Q: What does r2SCAN+rVV10 give for ScGeS3 in C2/m?
A: The formation energy is -1.24 eV/atom.

Task: estimate the r2SCAN+rVV10 result for BaLaTi2S6 in P-6m2.
Answer: formation energy -1.97 eV/atom